γ-CuBr (F-43m): calculated and measured properties

Electronic dielectric constant: calculated: revPBE+D3 5.89; BLYP 6.2; HSEsol 4.38; DFT-PBEsol 6.67; DFT (r2SCAN) 5.1; DFT (LDA) 6.76; r2SCAN+D3 5.12; DFT-PBE 6.3; r2SCAN with independent particles and r2SCAN's gap, on the r2SCAN structure 5.28; r2SCAN0 3.96; PBE0 4.1; r2SCAN with independent particles and HSE06's gap, on the r2SCAN structure 4.46; HSE06+D3 4.3; hybrid DFT (HSE06) 4.16 | measured: 4.4; 4.062; 4; 4.08 (square of refractive index)
Lattice constant a: calculated: r2SCAN+rVV10 5.617 Å; DFT-PBEsol 5.589 Å; LAK 5.779 Å; revPBE+D3 5.6 Å; DFT-PBE 5.724 Å; vdW-DF2 5.934 Å; revTPSS 5.651 Å; HSEsol 5.629 Å; BLYP 5.872 Å; revPBE 5.807 Å; hybrid DFT (HSE06) 5.731 Å; PBE0 5.726 Å; r2SCAN0 5.692 Å; DFT (LDA) 5.503 Å | measured: 5.69 Å (γ, 298 K); 5.679 Å (γ, zincblende, 293 K); 5.691 Å (zincblende); 5.691 Å (sphalerite, 298 K)
Density: calculated: r2SCANh 5.23 g/cm³; r2SCAN+rVV10 5.38 g/cm³; DFT-PBE 5.077 g/cm³; DFT-PBEsol 5.458 g/cm³; r2SCAN+D3 5.38 g/cm³; DFT (r2SCAN) 5.27 g/cm³; rev-vdW-DF2 5.21 g/cm³; hybrid DFT (HSE06) 5.053 g/cm³; HSEsol 5.34 g/cm³; r2SCAN+D4 5.35 g/cm³; HSE06+D3 5.36 g/cm³; r2SCAN-L 5.22 g/cm³; vdW-DF-cx 5.35 g/cm³ | measured: 5.17 g/cm³ (zincblende); 5.26 g/cm³ (γ, X-ray density); 5.05 g/cm³